{"compound": "YMnCo", "space_group": "Imma", "system": "neutral Co vacancy, 36-atom cell, from the pure elements", "method": "GGA-PBEsol", "E_form [eV]": 2.3}
{"compound": "Cd2SSe", "space_group": "R3m", "system": "(11-20) surface, 4.3 Å film", "method": "GGA-PBEsol", "remark": "doubtful: it includes the strain energy of another functional's geometry", "E_surf [J/m2]": 0.3}
{"compound": "PbSiGe2", "space_group": "P3m1", "system": "(11-20) surface, 4.2 Å film", "method": "r²SCAN", "remark": "doubtful: it includes the strain energy of another functional's geometry", "E_surf [J/m2]": 0.7}
{"compound": "2H-NbS2", "space_group": "P63/mmc", "system": "sheet, 2 layers", "method": "PBE+D2", "D(E) averaged from about 0.2 eV below to about 0.2 eV above EF [states/eV per atom]": 0.852}
{"compound": "Mo2WS3Te3", "system": "sheet", "method": "GGA-PBE", "remark": "doubtful", "E_vac − E_CBM [eV]": 4.8}
{"compound": "hexagonal Sn", "space_group": "P6_3/mmc", "system": "(0001) face, film thickness: 3.8 Å, termination: H", "method": "GGA-PBEsol", "VBM depth below vacuum [eV]": 4.9}
{"compound": "monoclinic BAl2N3", "space_group": "Cm", "method": "r²SCAN", "theoretical Eg [eV]": 4.9}
{"compound": "rhombohedral MgZnO2", "space_group": "R3m", "system": "(11-20) face, t_film = 6.5 Å", "method": "GGA-PBE", "E_surf [J/m2]": 1.1}